Formula; Symmetry; Case; Method; Remark; Result
[Ga(C2H3N3)(H2O)5]³⁺ complex in water; -; "octahedral, singlet, ligand bound by 1 ring N, protonated at ring N; ligand, in any protonation state: 1,2,3-triazole"; ωB97M-V/SMD//B3LYP-D4 with no outer waters; -; "IAO partial charge of Ga 1.39 e; intrinsic atomic orbital charge on the 1,2,3-triazole ligand 0.36 e; mean net charge per inner-sphere water molecule in the intrinsic atomic orbital basis 0.25 e; IAO charge on the most positive H 0.459 e"
gas-phase dissociative ionization e⁻ + RhCp(C2H4)2 → Rh(C2H4)2 + Cp⁺ + 2 e⁻; -; -; r2SCAN-D4//ωB97X-D3(BJ); not checked against measurements; thermochemical threshold Eth(0 K) 11.64 eV
C; Fd-3m; interstitial H next to interstitial H, charge 0, C3v symmetry, local vibrational mode: the highest of 3, shared by the defect's H and H; RPBE at r2SCAN's lattice; -; harmonic wavenumber ν̃ 3765 cm⁻¹
(101) surface of α-cristobalite SiO2 at an initial F coverage of 4.9 nm⁻² and an added HF coverage of 2.5 nm⁻²; -; reaction HF(g) → HF(surface, split or whole), surface area of 1.63 nm² per cell; rev-vdW-DF2//r2SCAN+rVV10; "not checked against measurements; a rebuilt layer, which a real surface needn't reach"; "coverage-averaged reaction energy, 0 → this coverage -0.48 eV; mean differential reaction energy over the coverage step from 1.2 per nm² to this coverage -0.56 eV"
bare W(110); -; "MoCl5 adsorbed on a full inhibitor layer of diethyl sulfide (bound by Et2S → C2H5S* + C2H5*; 2.7 per nm²), less one molecule per cell,, 1.48 nm² cell"; rev-vdW-DF2//r2SCAN+rVV10; "not checked against measurements; the inhibitors move aside, over an unknown barrier"; E_ads of the molecule (negative = bound) -5.61 eV
cubic tantalum(IV) carbide; Fm-3m; vacancy-assisted silver migration, C-site substitutional–vacancy pair, vacancy also on the C site; optB86b-vdW on r2SCAN geometries; "not checked against measurements; activation energies built on it missed their lab check"; "Em (3D) 3.29 eV; maximum saddle-point energy of the dopant-moving jumps, with the lowest dopant–vacancy pair as zero 3.14 eV"
gaseous WMe6; -; name: hexamethyltungsten; PBE0-D3(BJ)//ωB97X-D3(BJ); not checked against measurements; "vertical IE 8.45 eV; adiabatic ionisation potential (AIP) for forming the rearranged cation 5.77 eV; vertical first electron affinity 0.99 eV; EA_ad 1.48 eV; vertical detachment energy of the anion 1.62 eV"
breakdown of CH3NH2 already adsorbed on N/Ti-terminated TiN(100) into CH3* and NH2*; -; -; optB88-vdW//rev-vdW-DF2; not checked against measurements; reaction energy relative to isolated adsorbed species, without coadsorbate interactions 0.15 eV
hexagonal Li2Pt; P6/mmm; r²SCAN geometry; r2SCAN + SOC + Boltzmann transport with a constant mean free path; "the same calculation in r2SCAN missed its lab check; the lattice has imaginary phonons at 295 K in one or more functionals; a component's sign depends on the scattering that is assumed; so anisotropic that a polycrystal's value can lie far from the mean"; "ordinary RH at 295 K (H ∥ a, low-field limit, negative if electron-like) -2.14 ×10⁻¹⁰ m³/C; ordinary weak-field Hall coefficient at 295 K with the field along the c axis (negative for electron-like carriers) -4.13 ×10⁻¹⁰ m³/C; orientation-averaged normal Hall coefficient at 295 K (low field, negative for n-type conduction) -2.80 ×10⁻¹⁰ m³/C"
one Ag atom on free-standing pristine monolayer h-BN, at 4% biaxial tension; -; -; RPBE on r2SCAN+rVV10 geometries; the same calculation in r2SCAN+rVV10 missed its lab check; "E_bind at the most favourable binding site, free-atom reference, positive when bound -0.20 eV; ETS − E_free atom for penetration through the sheet 8.25 eV"
3C-SiC (F-43m) with N on 3.12% of the C sites (1.5×10²¹ cm⁻³); -; periodic array of neutral dopants, at the undoped r2SCAN lattice, no spin-orbit coupling; r2SCAN; not checked against measurements; EF − EC 0.626 eV
bare, unpassivated (0001) surface of the α polymorph of Al2O3; -; "surface Al atom (bonded to 3 O, and to N of the adsorbate; 0.5 Å above the adsorbate-free surface's top heavy atom) beside the adsorbed product of the step SiMe2(NMe2)2 → SiMe2(NMe2)* + NMe2*, surface coverage 0.73 nm⁻²"; HSE06 ΔSCF on r2SCAN+rVV10 geometries; "its lab check passed, but had no case like this; its calibration, in a metal, may not carry over; the product may have lower forms"; Al 2p3/2 binding energy (referenced to the vacuum level of the adsorbate-free surface, calibrated to one measured line) 77.07 eV
tetragonal LuNi2Si2; I4/mmm; -; r2SCAN; -; "a-axis lattice constant 3.883 Å; cell length c 9.454 Å"
gas-phase reaction TaF4(OH) → TaF3(OH) + F; -; -; ωB97M(2)//PBE0-D3(BJ); -; BDE_298 580.1 kJ mol⁻¹
MeSO3H adsorbed on hydroxylated monoclinic ZrO2(-111), with 4.5 bridging OH per nm²; -; coverage 0.75 per nm², reacted: split into CH3SO3 (on Zr) and H (on O), 1 O-H bond opened; ωB97M-V//r2SCAN+rVV10; "not checked against measurements; other products may be lower"; reactive adsorption energy relative to the gas-phase molecule (negative = exothermic) -2.93 eV
gas-phase reaction SeH(NiPr2) → Se + HNiPr2; -; -; ωB97M-V//PBE0-D3(BJ); "not checked against measurements; the products need a change of spin"; "ΔH‡_298K for a single step 137.2 kJ mol⁻¹; Gibbs free energy of activation at 298 K and 1 bar (one step) 139 kJ mol⁻¹; Gibbs free energy of activation at 500 K and 1 bar (one step) 140 kJ mol⁻¹; Gibbs free energy of activation at 700 K and 1 bar (one step) 141 kJ mol⁻¹"
monoclinic tungstia; P21/c; carbon on the oxygen site, 4e position, CN = 2 (W), average neighbour distance 1.97 Å; r2SCAN with HSE06 band edges; "a lower state may be missing; a further charge may be stable"; "most positive stable charge 6 e; minimum stable charge state 4 e"
a-In–Ga–Zn–O with cation ratio In:Ga:Zn = 5:1:6; -; "O vacancy (charge +1; the missing O was bonded to 1 In, 1 Ga and 1 Zn; nearest metals Zn at 1.7 Å, Ga at 1.9 Å, In at 2.7 Å, Zn at 3.3 Å and Zn at 3.3 Å)"; r2SCAN; "not checked against measurements; a learned potential made the glass; it may ionize in a larger cell; this form is never the stable one in HSE06"; "rms EPR linewidth ΔB_rms (whole pattern, In, Ga and H hyperfine structure) 61.2 mT; standard deviation of the full EPR spectrum due to In, Ga and H hyperfine splittings excluding the largest-contributing nucleus 18.7 mT; spin-density participation ratio normalised to a cell of about 160 atoms 0.056"
zinc-blende ZnSe; F-43m; F on Se's site; r2SCAN with HSE06 band edges; this method missed its lab check; "most positive stable charge 1 e; minimum stable charge state -1 e"
the reaction CH3CHCH* → CH3CCH* + H* on Al/Rh-terminated RhAl(110); -; -; harmonic transition-state theory on r2SCAN+rVV10//rev-vdW-DF2; the same calculation in rev-vdW-DF2 missed its lab check on barriers; "base-10 logarithm of the forward reaction rate constant in s⁻¹ at 200 °C 7.3; base-10 logarithm of the forward reaction rate constant in s⁻¹ at 300 °C 8.3; base-10 logarithm of the forward reaction rate constant in s⁻¹ at 400 °C 9.1; log10(k_rev/s⁻¹) at 300 °C, per site at unit coverages 2.2"
4H-SiC(0001), with one H on each top Si atom, after adsorbing 6.1 H per nm²; -; reaction H(g) → H(surface), surface area of 0.98 nm² per cell; RPBE//r2SCAN+rVV10; "r2SCAN+rVV10 missed its lab check on metals; a rebuilt layer, which a real surface needn't reach; on the hexagonally stacked one of this polytype's two terraces"; coverage-averaged reaction energy, 0 → this coverage -2.03 eV
amorphous Si3N4 with 4.3 NH2 and 4.3 NH per nm²; -; O atom (bonded to Ru, and to N of the surface) of intact adsorbed RuO4, coverage 0.86 per nm²; HSE06 ΔSCF on r2SCAN+rVV10 geometries; "not checked against measurements; one small patch, and a learned potential made the glass; the surface is metastable, as it has a lower form; a bond of the surface opens; less sure, as electrons probably drifted into a level that the hole pulls down"; chemical shift ΔEb of the oxygen 1s binding energy relative to oxygen bonded to ruthenium in RuO4 vapour -3.16 eV
isolated neutral Au–Bi atom pair; -; lowest-energy state found, classical scattering from the repulsive branch, as a function of c.m. collision energy; scalar-relativistic PBE0; not checked against measurements; "elastic momentum-transfer cross section Qm at 100 eV 6.23 Å²; elastic momentum-transfer cross section Qm at 300 eV 4.19 Å²; elastic momentum-transfer cross section Qm at 1000 eV 2.47 Å²; elastic momentum-transfer cross section Qm at 3000 eV 1.42 Å²"
non-crystalline In2O3; -; "In atom (bonded to 6 O; 2.29 Å from the defect) at an O vacancy (charge +2; the missing O was bonded to 4 In; nearest metals In at 2.1 Å, In at 2.2 Å, In at 2.3 Å, In at 2.7 Å and In at 3.5 Å)"; LAK on r2SCAN geometries; "such values missed their lab check, which had only other elements; a learned potential made the glass; the structure isn't a minimum in HSE06; includes a lasting rearrangement of the glass"; C_Q(¹¹⁵In) -192 MHz
gas-phase formation of Ta(SiH3)(CH3)3Cl and HCl from Ta(CH3)3Cl2 and SiH4 by silylation; -; -; PBE0-D3(BJ)//ωB97X-D3(BJ); not checked against measurements; 298 K activation enthalpy for the singlet channel measured from the separated-reactant asymptote 169.8 kJ mol⁻¹
pristine Mo(110); -; reaction Mo(PhEt)2 → Mo(PhEt)* + PhEt* (Mo(PhEt)2 = bis(ethylbenzene)molybdenum), 1.12 nm² slab cell, gas phase at 10 Pa; transition-state theory on rev-vdW-DF2//r2SCAN+rVV10; "this method missed its lab check on sticking probabilities; a higher saddle may lie on the way; a structure isn't fully relaxed; crowded by its periodic images; the adsorbed molecule has a nearly broken bond; the saddle may be that of another motion; with estimated vibrations"; "log10 of net reaction events per site per second at 150 °C, disregarding competing reactions 4.2; log10 of net reaction events per site per second at 250 °C, disregarding competing reactions 4.1; log10 of net reaction events per site per second at 350 °C, disregarding competing reactions 4.1; log10 of net reaction events per site per second at 450 °C, disregarding competing reactions 4.0"
O vacancy decorated with 2 F atoms near the amorphous SiO2/amorphous InGaZnO4 interface; -; z = 0.8 Å into amorphous InGaZnO4, with z = 0 at interface 1; r2SCAN; "one site in one model; a lower structure may be missing; not checked against measurements"; "EB (positive = exothermic binding) from 2 atomic F, midgap EF in a-InGaZnO4 8.05 eV; total detachment energy of 2 F to free atoms, Fermi level at the conduction band edge of amorphous InGaZnO4 9.56 eV"
antipolar o-Hf0.5Zr0.5O2 (Pbca); -; film constrained in plane to the (001) net of the polar phase, biaxially strained by -3%, own lowest-energy orientation, alloy modeled by one Hf16Zr16O64 SQS; LDA; not checked against measurements; calculated E_gap 3.99 eV
one Sn atom on a free-standing trigonal-prismatic (1H) WS2 monolayer with two adjacent S top-bottom pairs missing; -; -; RPBE on r2SCAN+rVV10 geometries; the same calculation in r2SCAN+rVV10 missed its lab check; "ETS − E_free atom for penetration through the sheet 1.47 eV; energy at the through-sheet saddle point with respect to an adatom on the defect-free sheet 1.94 eV"
hcp Ru(0001) / hcp Ru(0001) interface with 12.3 H atoms per nm² inserted; -; stacking from bottom to top, close-packed rows parallel; r2SCAN; an idealized interface; "average net charge of the interlayer's hydrogen atoms from Bader partitioning -0.23 e; minimum H-Ru distance 1.91 Å"
decomposition of adsorbed Al(N(CH3)2)3Br to adsorbed Al(N(CH3)2)3 and adsorbed Br on Al3Sc(111) terminated by both Al and Sc; -; -; rev-vdW-DF2; -; "breaking Al-Br bond distance at the TS 2.83 Å; ν‡ (magnitude of the imaginary frequency, fixed slab) 55 cm⁻¹; q_ads(TS), net Bader charge -1.02 e; zero-point energy contribution to the forward activation barrier -0.07 eV"
a-In–Ga–Zn–O with cation ratio In:Ga:Zn = 2:1:1; -; "O atom (of a hydroxyl; neighbours In at 2.17 Å (which has 6 O), In at 2.25 Å (6 O), In at 2.29 Å (6 O); H at 0.967 Å; 0.97 Å from the defect) at interstitial H (charge +1; as a hydroxyl; nearest metals In at 2.7 Å, In at 2.7 Å, In at 2.8 Å, In at 3.2 Å and Ga at 3.4 Å)"; LAK on r2SCAN geometries; "such values missed their lab check; a learned potential made the glass"; "NQCC C_Q for ¹⁷O -7.00 MHz; η (EFG) 0.42"